Computed values

* P4/mmm MnPt(001) with an I4/mcm Fe₂B(101) overlayer: r²SCAN+rVV10 d_min (film–substrate) 2.24 angstrom
* AlₓGa₁₋ₓSb (x = 0.75)/InAs heterojunction, (110) orientation, at the in-plane lattice constant of InAs₀.₈₁₂₅P₀.₁₈₇₅: HSE06+SOC conduction band offset ΔEc (positive if lower in Al₀.₇₅Ga₀.₂₅Sb) -1.24 eV, valence band offset ΔEv (positive if lower in InAs) 0.381 eV, calculated bandgap of Al₀.₇₅Ga₀.₂₅Sb 1.18 eV, calculated bandgap of InAs 0.324 eV
* Y₂Hf₂O₅Se₂ (space group I4/mmm): r²SCAN+rVV10 ρ 6.83 g/cm³, E_compound − E_competing phases 44 meV/atom, atomization energy per atom 7.14 eV/atom
* P3̄m1 Nd₂O₂S(0001) with a Fd3̄m ZrMo₂(111) overlayer: r²SCAN+rVV10 d_min (film–substrate) 2.03 angstrom, interface dipole potential step ΔV 2.15 eV
* Sc₂C (space group P3̄m1): r²SCAN bulk modulus 82 GPa
* Pm-3m CoGa(110) on Fm-3m MgO(100), fit 2: r²SCAN+rVV10 (remark: this method failed a lab check: work of separation) work per unit area to separate the interface into two free surfaces 0.602 J m-2
* Cmc2₁ K₂Se₃(100) with a Fm3̄m PbS(110) overlayer, coincidence cell 2: r²SCAN+rVV10 work per unit area to separate the interface into two free surfaces 0.447 J m-2, d_min (film–substrate) 3.02 angstrom, interface dipole potential step ΔV 0.156 eV
* I4̄ Cu₂ZnSnS₄(100) with an I4₁/amd YSi₂(001) overlayer: r²SCAN+rVV10 d_min (film–substrate) 2.19 angstrom, interface dipole potential step ΔV -0.406 eV